At the r2SCAN level, Fe5LaO12 [P-31m, No. 162] shows a largest atomic magnetic moment of 3.71 μ_B, a magnetisation μ_0M of 0.00 T and an energy by which FM order is favored over the best competing order of -60 meV per magnetic atom.

According to PBE, ordered CoSb0.75As2.25 [R3, No. 146] has a mean atomic volume of 19.1 Å³/atom.

According to G0W0@r²SCAN, MgHSCl [P63mc] has a theoretical E_g,dir − E_g (G0W0, no excitonic effects) of 0.00 eV.

At the r2SCAN level, Pb3Pd9Na8 [Cmm2, No. 35] shows an enthalpy of formation of -0.23 eV atom⁻¹.

According to r²SCAN+rVV10, V2RbSe4 [Pnnm, No. 58] has a mean atomic volume of 25.0 Å³/atom.

According to r2SCAN, Sc5K4S10 [C2/m, No. 12] has a magnetic moment per atom of 0.00 μB/atom.

According to r²SCAN+rVV10, TaRhBa2Se6 [P-3m1, No. 164] has a ρ of 6.64 g/cm3, an energy relative to competing phases of 18 meV atom⁻¹ and a cohesive energy E_c of 4.90 eV atom⁻¹.

At the r2SCAN level, BiAuY2 [I4/mmm, No. 139] shows an enthalpy of formation of -0.74 eV atom⁻¹.